Simulation summary

compound & symmetry & functional & bulk modulus [GPa] \\
\hline
Sr2PdH4 & I4/mmm & DFT (r2SCAN) & 41 \\
CoRh$_4$ & I4/m, no. 87 & DFT (r2SCAN) & 249 \\
CuHS & Aem2, no. 39 & rev-vdW-DF2 & 18 \\
Ag$_2$Sb$_2$MnTe$_6$ & C2/m, no. 12 & DFT-PBEsol & 46 \\
Lu$_9$Al$_3$O$_2$ & P$\bar{3}$m1, no. 164 & PET-OMat-S (machine-learned potential) & 74 \\
MgTe & R3m, no. 160 & PET-OMat-S (machine-learned potential) & 32 \\
Ca$_3$YNP$_2$ & Immm, no. 71 & DFT (r2SCAN) & 73 \\
Cd$_2$HgZnSe$_4$ & Pm, no. 6 & MACE-MPA-0 (machine-learned potential) & 43 \\